First-principles data

formula  space group  theory  result
monoclinic CaPbBr4  P2/m  r²SCAN+rVV10 shifted to the HSE06 gap  photon energy at which the direct absorption coefficient reaches 1 μm⁻¹ 4.41 eV; theoretical optical absorption onset relative to Eg 0.28 eV; photon energy at which the direct absorption coefficient reaches 10 μm⁻¹ 4.77 eV; coefficient of direct absorption for 589 nm light 0.00 per μm; maximum theoretical PV efficiency for a 0.5-micrometer-thick absorber (direct absorption only) 0.0 %
TiNi4Rh  P6/mmm  DFT-r2SCAN  site-projected magnetic moment of Ti -0.22 Bohr magnetons; site-projected magnetic moment of Ni 0.46 Bohr magnetons; site-projected magnetic moment of Rh 0.18 Bohr magnetons